1. gas-phase reaction ZrCl3(OtBu) → ZrCl2(OtBu) + Cl: PBE0-D3(BJ) (remark: not checked against measurements) enthalpy of bond dissociation at 298 K 485.0 kJ/mol, reaction entropy ΔS_r (298 K, 1 bar) 142 J/(mol K)
2. gas-phase reaction InCl2(OSiH3) → InCl2 + OSiH3: PBE0-D3(BJ) (remark: not checked against measurements) enthalpy of bond dissociation at 298 K 336.6 kJ/mol, reaction entropy ΔS_r (298 K, 1 bar) 159 J/(mol K)
3. gas-phase reaction Cu(hfac)2(NHMe2) → Cu(hfac)2 + HNMe2, hfac: hexafluoroacetylacetonato: r2SCAN-D4//PBE0-D3(BJ) (remark: this method missed its lab check) enthalpy of bond dissociation at 298 K 80.4 kJ/mol
4. gas-phase reaction ZrBr(OMe)3 → Zr(OMe)3 + Br: ωB97M-V//PBE0-D3(BJ) (remark: not checked against measurements) enthalpy of bond dissociation at 298 K 429.8 kJ/mol, Gibbs free energy of reaction at 298 K and 1 bar 385 kJ/mol, Gibbs free energy of reaction at 500 K and 1 bar 353 kJ/mol, Gibbs free energy of reaction at 700 K and 1 bar 320 kJ/mol